First-principles data

Q: What does HSE give for K$_{5}$CaGeO$_{4}$(PO$_{4}$) (P2$_{1}$)?
A: The computed minimum direct band gap is 5.04 eV, the crystal density is 2.87 g cm⁻³ and the energy relative to competing phases is 49 meV per atom.

Task: estimate the HSE result for K4Ga4Ge12Si7 (P-43n).
Answer: computed minimum direct band gap 1.35 eV

Task: estimate the HSE result for Ge2As2Se (Cmc21).
Answer: computed minimum direct band gap 1.22 eV

Q: What does HSE give for YSeS (P2$_{1}$/c)?
A: The computed minimum direct band gap is 1.75 eV.